Relaxed structures from a DFT study of Al(CH3CH(CH2)CH3)2(EtCp) adsorbed on Al/Ru-terminated RuAl(110)

They can include metastable forms and reference structures, such as a clean host or a free molecule. Learned potentials proposed many of the starting structures, and made any amorphous part.

A slab (Al57C15H27Ru56), relaxed in rev-vdW-DF2 with the first 56 atoms held:
155
Lattice="14.6617 0 0 -4.8872 12.0953 0 0 0 25" pbc="T T F"
Al 3.665 0 6
Al 10.996 0 6
Ru 1.222 0.864 6
Ru 8.553 0.864 6
Al 6.109 1.728 6
Al 13.44 1.728 6
Ru 3.665 2.592 6
Ru 10.996 2.592 6
Al 1.222 3.456 6
Al 8.553 3.456 6
Ru -1.222 4.32 6
Ru 6.109 4.32 6
Al 3.665 5.184 6
Al 10.996 5.184 6
Ru 1.222 6.048 6
Ru 8.553 6.048 6
Al -1.222 6.912 6
Al 6.109 6.912 6
Ru 3.665 7.776 6
Ru 10.996 7.776 6
Al 1.222 8.639 6
Al 8.553 8.639 6
Ru -1.222 9.503 6
Ru 6.109 9.503 6
Al -3.665 10.367 6
Al 3.665 10.367 6
Ru 1.222 11.231 6
Ru 8.553 11.231 6
Al 0 0 8.116
Al 7.331 0 8.116
Ru 4.887 0.864 8.116
Ru 12.218 0.864 8.116
Al 2.444 1.728 8.116
Al 9.774 1.728 8.116
Ru 0 2.592 8.116
Ru 7.331 2.592 8.116
Al 4.887 3.456 8.116
Al 12.218 3.456 8.116
Ru 2.444 4.32 8.116
Ru 9.774 4.32 8.116
Al 0 5.184 8.116
Al 7.331 5.184 8.116
Ru -2.444 6.048 8.116
Ru 4.887 6.048 8.116
Al 2.444 6.912 8.116
Al 9.774 6.912 8.116
Ru 0 7.776 8.116
Ru 7.331 7.776 8.116
Al -2.444 8.639 8.116
Al 4.887 8.639 8.116
Ru 2.444 9.503 8.116
Ru 9.774 9.503 8.116
Al 0 10.367 8.116
Al 7.331 10.367 8.116
Ru -2.444 11.231 8.116
Ru 4.887 11.231 8.116
Al 10.994 -0.001 10.206
Ru 1.236 0.863 10.227
Ru 8.559 0.874 10.197
Al 6.11 1.736 10.235
Al 13.45 1.735 10.215
Ru 3.667 2.572 10.233
Ru 11 2.588 10.206
Al 8.553 3.458 10.214
Ru -1.222 4.33 10.211
Ru 6.11 4.326 10.217
Al 3.646 5.17 10.203
Al 10.993 5.183 10.194
Ru 8.553 6.047 10.21
Ru 1.212 6.066 10.222
Al -1.234 6.92 10.199
Al 6.115 6.918 10.197
Ru 3.669 7.77 10.21
Ru 10.975 7.774 10.193
Al 8.537 8.639 10.211
Al 1.223 8.652 10.195
Ru -1.228 9.509 10.201
Ru 6.102 9.506 10.212
Al -3.659 10.379 10.22
Al 3.662 10.368 10.207
Ru 1.218 11.247 10.195
Ru 8.548 11.231 10.215
Al 1.224 3.466 10.281
Al -1.225 12.089 10.296
Al 0.018 0.025 12.316
Ru 12.21 0.848 12.305
Al 2.424 1.738 12.308
Al 9.785 1.728 12.329
Ru 7.359 2.604 12.324
Al 12.218 3.443 12.303
Al 4.871 3.453 12.329
Ru 9.801 4.34 12.292
Al -0.001 5.189 12.3
Al 7.343 5.181 12.346
Ru 4.9 6.044 12.272
Ru 12.202 6.039 12.287
Al 2.457 6.901 12.331
Al 9.755 6.925 12.347
Ru 0.007 7.787 12.29
Ru 7.309 7.765 12.313
Al -2.454 8.585 12.262
Ru 2.432 9.482 12.289
Ru 9.762 9.503 12.28
Al 0 10.394 12.272
Al 7.339 10.354 12.349
Ru 4.9 11.217 12.301
Al 2.498 12.066 12.271
Ru 4.969 0.875 12.447
Ru -0.024 2.587 12.431
Al 4.877 8.635 12.35
Ru 2.448 4.323 12.459
Ru -2.473 11.145 12.463
H 5.989 0.809 14.111
H -2.934 10.191 14.289
H 12.423 0.98 14.396
C 0.142 3.548 14.442
C 1.35 4.41 14.436
Al 3.302 0.517 14.452
H 7.415 2.59 14.528
C 2.504 3.564 14.549
C 0.534 2.168 14.583
H -0.655 8.596 14.626
C 2.053 2.138 14.842
H -0.798 3.936 14.841
H 1.313 5.419 14.854
C 5.208 0.899 14.96
H 3.402 3.941 15.039
H 0.324 10.035 15.03
C -2.431 10.879 15.045
H -0.028 0.149 15.126
H 5.104 3.042 15.27
C -0.292 1.185 15.402
C 12.853 1.309 15.38
C -0.391 9.306 15.443
H 5.509 0.004 15.541
H 12.496 2.332 15.561
C 7.117 2.449 15.603
H -3.322 11.249 15.582
C 5.619 2.175 15.72
H -2.924 8.217 15.79
H 7.717 1.608 15.99
H 2.165 2.003 15.951
C -1.643 9.964 16.02
H 12.4 0.644 16.13
H 7.417 3.374 16.121
H 0.137 8.723 16.213
H 0.04 1.302 16.456
C -2.574 8.887 16.594
H -1.308 10.607 16.859
H -3.461 9.336 17.066
C 5.198 2.079 17.189
H 4.113 1.918 17.286
H -2.059 8.27 17.348
H 5.706 1.233 17.682
H 5.456 2.995 17.74

A slab (Al57C15H27Ru56), relaxed in rev-vdW-DF2 with the first 56 atoms held:
155
Lattice="14.6617 0 0 -4.8872 12.0953 0 0 0 25" pbc="T T F"
Al 3.665 0 6
Al 10.996 0 6
Ru 1.222 0.864 6
Ru 8.553 0.864 6
Al 6.109 1.728 6
Al 13.44 1.728 6
Ru 3.665 2.592 6
Ru 10.996 2.592 6
Al 1.222 3.456 6
Al 8.553 3.456 6
Ru -1.222 4.32 6
Ru 6.109 4.32 6
Al 3.665 5.184 6
Al 10.996 5.184 6
Ru 1.222 6.048 6
Ru 8.553 6.048 6
Al -1.222 6.912 6
Al 6.109 6.912 6
Ru 3.665 7.776 6
Ru 10.996 7.776 6
Al 1.222 8.639 6
Al 8.553 8.639 6
Ru -1.222 9.503 6
Ru 6.109 9.503 6
Al -3.665 10.367 6
Al 3.665 10.367 6
Ru 1.222 11.231 6
Ru 8.553 11.231 6
Al 0 0 8.116
Al 7.331 0 8.116
Ru 4.887 0.864 8.116
Ru 12.218 0.864 8.116
Al 2.444 1.728 8.116
Al 9.774 1.728 8.116
Ru 0 2.592 8.116
Ru 7.331 2.592 8.116
Al 4.887 3.456 8.116
Al 12.218 3.456 8.116
Ru 2.444 4.32 8.116
Ru 9.774 4.32 8.116
Al 0 5.184 8.116
Al 7.331 5.184 8.116
Ru -2.444 6.048 8.116
Ru 4.887 6.048 8.116
Al 2.444 6.912 8.116
Al 9.774 6.912 8.116
Ru 0 7.776 8.116
Ru 7.331 7.776 8.116
Al -2.444 8.639 8.116
Al 4.887 8.639 8.116
Ru 2.444 9.503 8.116
Ru 9.774 9.503 8.116
Al 0 10.367 8.116
Al 7.331 10.367 8.116
Ru -2.444 11.231 8.116
Ru 4.887 11.231 8.116
Ru 1.207 0.863 10.235
Ru 8.547 0.854 10.195
Al 6.114 1.733 10.194
Ru 3.666 2.593 10.213
Ru 11.003 2.586 10.204
Al 1.212 3.446 10.214
Al 8.551 3.452 10.208
Ru -1.222 4.319 10.215
Ru 6.11 4.318 10.211
Al 3.675 5.186 10.21
Al 10.999 5.178 10.214
Ru 8.542 6.046 10.199
Ru 1.235 6.051 10.198
Al -1.22 6.901 10.203
Al 6.102 6.905 10.196
Ru 3.666 7.776 10.21
Ru 11.001 7.766 10.204
Al 1.233 8.645 10.194
Al 8.568 8.652 10.201
Ru -1.209 9.497 10.208
Ru 6.108 9.497 10.218
Al 3.667 10.366 10.216
Ru 1.22 11.239 10.207
Ru 8.55 11.252 10.237
Al -1.235 12.086 10.208
Al 6.108 12.09 10.23
Al 13.443 1.739 10.297
Al -3.667 10.359 10.285
Ru 4.909 0.888 12.277
Al 2.448 1.684 12.325
Al 9.71 1.754 12.268
Ru 7.299 2.595 12.304
Al 12.225 3.458 12.319
Ru 2.453 4.316 12.277
Ru 9.768 4.325 12.292
Al -0.003 5.235 12.278
Al 7.336 5.181 12.343
Ru -2.438 6.053 12.329
Ru 4.906 6.057 12.311
Al 2.464 6.899 12.343
Al 9.757 6.9 12.286
Ru 0.023 7.796 12.27
Ru 7.317 7.769 12.271
Al -2.447 8.651 12.263
Ru 2.424 9.488 12.297
Al 0.012 10.4 12.326
Al 7.359 10.364 12.327
Ru 4.874 11.218 12.323
Al -4.87 12.06 12.325
Al 2.445 12.092 12.332
Ru 12.135 0.859 12.431
Al 4.872 3.472 12.351
Al 4.881 8.641 12.351
Ru -2.421 11.216 12.448
Ru 0.053 2.672 12.454
Ru 9.774 9.446 12.458
H 11.104 0.967 14.082
H 0.743 3.439 14.199
H 11.687 6.438 14.267
Al 13.781 1.22 14.437
C 10.789 9.346 14.485
C -2.669 10.239 14.454
C 9.635 10.218 14.515
H 4.789 11.29 14.507
C -3.097 11.61 14.537
C -4.595 11.646 14.801
H -1.721 9.898 14.88
H 2.426 0.267 15.009
C 11.865 0.915 14.952
C 0.179 2.834 14.996
H 8.733 9.85 15.011
H 0.518 5.633 15.104
H -1.775 7.484 15.148
C -2.787 7.059 15.197
H 9.792 7.631 15.305
H 7.086 10.877 15.302
H -1.486 4.167 15.373
C 10.785 8.108 15.372
H 11.547 1.831 15.488
H 1.046 2.41 15.542
C 5.062 11.458 15.585
C 6.555 11.746 15.729
H 9.333 0.206 15.939
C -0.543 3.876 15.879
H -4.718 11.807 15.905
H 11.847 6.323 16.015
C 0.305 5.138 16.066
H 4.758 10.543 16.116
H 10.871 8.49 16.411
H 1.272 4.883 16.53
H -0.199 5.874 16.714
H 13.131 2.388 17.154
C -0.891 3.277 17.244
C 6.943 11.853 17.206
H 8.026 12.007 17.329
H 11.314 0.607 17.684
H 0.029 2.979 17.775
H 6.666 10.94 17.754
H -1.416 4.009 17.878

A slab (Al57C15H27Ru56), relaxed in rev-vdW-DF2 with the first 56 atoms held:
155
Lattice="14.6617 0 0 -4.8872 12.0953 0 0 0 25" pbc="T T F"
Al 3.665 0 6
Al 10.996 0 6
Ru 1.222 0.864 6
Ru 8.553 0.864 6
Al 6.109 1.728 6
Al 13.44 1.728 6
Ru 3.665 2.592 6
Ru 10.996 2.592 6
Al 1.222 3.456 6
Al 8.553 3.456 6
Ru -1.222 4.32 6
Ru 6.109 4.32 6
Al 3.665 5.184 6
Al 10.996 5.184 6
Ru 1.222 6.048 6
Ru 8.553 6.048 6
Al -1.222 6.912 6
Al 6.109 6.912 6
Ru 3.665 7.776 6
Ru 10.996 7.776 6
Al 1.222 8.639 6
Al 8.553 8.639 6
Ru -1.222 9.503 6
Ru 6.109 9.503 6
Al -3.665 10.367 6
Al 3.665 10.367 6
Ru 1.222 11.231 6
Ru 8.553 11.231 6
Al 0 0 8.116
Al 7.331 0 8.116
Ru 4.887 0.864 8.116
Ru 12.218 0.864 8.116
Al 2.444 1.728 8.116
Al 9.774 1.728 8.116
Ru 0 2.592 8.116
Ru 7.331 2.592 8.116
Al 4.887 3.456 8.116
Al 12.218 3.456 8.116
Ru 2.444 4.32 8.116
Ru 9.774 4.32 8.116
Al 0 5.184 8.116
Al 7.331 5.184 8.116
Ru -2.444 6.048 8.116
Ru 4.887 6.048 8.116
Al 2.444 6.912 8.116
Al 9.774 6.912 8.116
Ru 0 7.776 8.116
Ru 7.331 7.776 8.116
Al -2.444 8.639 8.116
Al 4.887 8.639 8.116
Ru 2.444 9.503 8.116
Ru 9.774 9.503 8.116
Al 0 10.367 8.116
Al 7.331 10.367 8.116
Ru -2.444 11.231 8.116
Ru 4.887 11.231 8.116
Al 3.664 0.006 10.217
Al 11.003 0.002 10.203
Ru 1.22 0.868 10.213
Ru 8.56 0.858 10.206
Al 6.09 1.716 10.165
Al 13.438 1.726 10.205
Ru 3.655 2.602 10.213
Ru 10.99 2.592 10.205
Al 1.216 3.458 10.204
Al 8.575 3.457 10.238
Ru -1.222 4.327 10.201
Ru 6.126 4.321 10.23
Al 3.678 5.194 10.223
Al 10.987 5.179 10.231
Ru 1.228 6.043 10.209
Ru 8.543 6.027 10.237
Al -1.216 6.916 10.222
Ru 3.665 7.779 10.211
Ru 11.002 7.774 10.217
Al 1.219 8.635 10.195
Al 8.537 8.627 10.21
Ru -1.218 9.507 10.213
Ru 6.106 9.516 10.216
Al -3.656 10.371 10.2
Al 3.663 10.371 10.204
Ru 1.216 11.222 10.199
Ru 8.56 11.225 10.215
Al 6.104 6.917 10.289
Al 14.656 -0.001 12.349
Ru 4.924 0.911 12.297
Ru 12.206 0.853 12.296
Al 9.771 1.773 12.318
Ru 7.284 2.537 12.266
Ru 0.014 2.581 12.294
Al 12.252 3.429 12.275
Al 4.885 3.507 12.328
Ru 2.417 4.309 12.31
Al -0.011 5.205 12.322
Ru 12.206 6.057 12.316
Al 2.441 6.901 12.316
Al 9.733 6.931 12.305
Ru 0.032 7.816 12.302
Al 4.88 8.666 12.291
Ru 2.425 9.497 12.287
Ru 9.791 9.51 12.279
Al -0.015 10.412 12.349
Al 7.339 10.359 12.336
Ru -2.452 11.232 12.308
Ru 4.888 11.26 12.309
Al 2.438 12.052 12.309
Al 2.47 1.716 12.351
Al 7.323 5.194 12.362
Ru 4.859 6.058 12.447
Al -2.432 8.639 12.351
Ru 9.868 4.335 12.504
Ru 7.312 7.775 12.464
H 12.291 5.737 14.199
Al 8.217 3.707 14.329
H 2.795 4.262 14.41
C 5.095 6.849 14.505
C 7.458 6.906 14.524
C 6.285 7.731 14.477
C 10.24 4.928 14.647
C 5.516 5.48 14.597
C 7.039 5.46 14.773
H 4.185 11.949 14.752
H 12.456 3.248 14.907
H 9.634 5.822 14.852
H 4.152 7.21 14.923
H 6.246 8.732 14.913
H 8.361 7.282 15.008
H 5.074 3.414 15.069
C 11.683 5.3 15.071
H 10.277 1.939 15.301
H 9.939 4.202 15.449
C 4.758 4.428 15.39
C 3.239 4.502 15.413
H 7.365 1.639 15.549
C 12.494 4.117 15.587
H -1.109 4.388 15.722
H 2.866 5.497 15.696
H 11.174 7.331 15.695
C 9.375 0.078 15.797
C 8.175 2.346 15.799
H 7.238 5.249 15.852
C 9.51 1.587 16.026
H 5.443 11.655 15.982
H 2.822 3.76 16.109
C 11.675 6.438 16.098
H 5.115 4.514 16.438
H -1.962 6.721 16.384
H 3.718 11.738 16.457
H 12.096 3.791 16.561
H 7.854 2.845 16.732
H 11.14 6.118 17.008
C 10.063 1.86 17.428
H 11.059 1.409 17.565
H 10.149 2.941 17.623
H 9.388 1.439 18.192

A slab (Al57C15H27Ru56), relaxed in rev-vdW-DF2 with the first 56 atoms held:
155
Lattice="14.6617 0 0 -4.8872 12.0953 0 0 0 25" pbc="T T F"
Al 3.665 0 6
Al 10.996 0 6
Ru 1.222 0.864 6
Ru 8.553 0.864 6
Al 6.109 1.728 6
Al 13.44 1.728 6
Ru 3.665 2.592 6
Ru 10.996 2.592 6
Al 1.222 3.456 6
Al 8.553 3.456 6
Ru -1.222 4.32 6
Ru 6.109 4.32 6
Al 3.665 5.184 6
Al 10.996 5.184 6
Ru 1.222 6.048 6
Ru 8.553 6.048 6
Al -1.222 6.912 6
Al 6.109 6.912 6
Ru 3.665 7.776 6
Ru 10.996 7.776 6
Al 1.222 8.639 6
Al 8.553 8.639 6
Ru -1.222 9.503 6
Ru 6.109 9.503 6
Al -3.665 10.367 6
Al 3.665 10.367 6
Ru 1.222 11.231 6
Ru 8.553 11.231 6
Al 0 0 8.116
Al 7.331 0 8.116
Ru 4.887 0.864 8.116
Ru 12.218 0.864 8.116
Al 2.444 1.728 8.116
Al 9.774 1.728 8.116
Ru 0 2.592 8.116
Ru 7.331 2.592 8.116
Al 4.887 3.456 8.116
Al 12.218 3.456 8.116
Ru 2.444 4.32 8.116
Ru 9.774 4.32 8.116
Al 0 5.184 8.116
Al 7.331 5.184 8.116
Ru -2.444 6.048 8.116
Ru 4.887 6.048 8.116
Al 2.444 6.912 8.116
Al 9.774 6.912 8.116
Ru 0 7.776 8.116
Ru 7.331 7.776 8.116
Al -2.444 8.639 8.116
Al 4.887 8.639 8.116
Ru 2.444 9.503 8.116
Ru 9.774 9.503 8.116
Al 0 10.367 8.116
Al 7.331 10.367 8.116
Ru -2.444 11.231 8.116
Ru 4.887 11.231 8.116
Al 3.701 0.025 10.196
Al 10.988 0.007 10.202
Ru 1.22 0.854 10.209
Ru 8.537 0.871 10.238
Al 13.442 1.731 10.221
Ru 3.652 2.596 10.207
Ru 11.001 2.603 10.2
Al 1.208 3.445 10.212
Ru -1.215 4.318 10.213
Ru 6.117 4.3 10.234
Al 3.672 5.189 10.2
Al 11.009 5.184 10.205
Ru 1.225 6.042 10.208
Ru 8.571 6.051 10.197
Al -1.216 6.909 10.203
Al 6.116 6.903 10.209
Ru 3.672 7.77 10.211
Ru 11.003 7.766 10.208
Al 1.224 8.631 10.201
Al 8.562 8.646 10.22
Ru -1.22 9.504 10.225
Ru 6.111 9.501 10.211
Al -3.697 10.34 10.182
Al 3.67 10.364 10.198
Ru 1.215 11.221 10.225
Ru 8.54 11.236 10.206
Al 6.093 1.716 10.29
Al 8.542 3.443 10.251
Al 14.655 -0.001 12.313
Ru 12.195 0.85 12.3
Al 2.436 1.723 12.314
Al 9.793 1.762 12.292
Ru -0.003 2.594 12.345
Al 4.865 3.443 12.257
Al 12.229 3.451 12.335
Ru 2.437 4.333 12.278
Ru 9.824 4.367 12.302
Al -0.005 5.191 12.341
Al 7.362 5.194 12.274
Ru -2.433 6.063 12.302
Ru 4.863 6.059 12.315
Al 2.428 6.917 12.341
Al 9.777 6.94 12.344
Ru -0.003 7.792 12.297
Ru 7.336 7.767 12.293
Al 4.897 8.634 12.346
Al -2.449 8.657 12.333
Ru 2.448 9.501 12.289
Ru 9.789 9.517 12.337
Al 7.351 10.352 12.347
Ru -2.472 11.248 12.263
Ru 4.901 11.208 12.291
Al 2.431 12.084 12.283
Al -0.014 10.392 12.355
Ru 4.892 0.904 12.543
Ru 7.341 2.595 12.521
H 0.322 2.023 14.246
H 5.26 5.181 14.267
C 7.386 1.238 14.402
C 5.955 0.796 14.454
C 5.168 2.013 14.476
C 6.119 3.174 14.54
H 8.204 0.567 14.683
C 7.454 2.654 14.659
Al -2.579 11.627 14.669
H -1.954 8.485 14.769
H 4.235 2.087 15.039
H 0.795 12.014 15.048
H 8.306 3.184 15.082
C 5.683 4.515 15.085
H 7.629 5.508 15.172
H 13.696 0.09 15.263
H 12.798 1.627 15.35
H 10.428 9.284 15.31
C 0.31 1.863 15.394
C 13.691 1.096 15.715
H -0.604 3.827 15.702
H 1.177 3.843 15.686
H 4.811 4.349 15.742
H -0.584 10.343 15.708
C 1.548 1.055 15.764
C 6.764 5.298 15.821
C -2.145 8.848 15.807
H 2.407 1.74 15.915
C -1.676 10.304 15.89
C 0.295 3.266 16.005
H 10.678 7.677 16.022
C 11.016 8.724 16.066
H 6.368 6.266 16.158
H -0.266 7.981 16.496
H -1.654 6.867 16.595
H 7.123 4.742 16.701
C -1.342 7.917 16.721
H 1.374 0.591 16.755
H 13.598 0.97 16.807
H -1.832 10.673 16.924
H 0.308 3.195 17.105
H 10.755 9.128 17.06
H -1.483 8.191 17.78
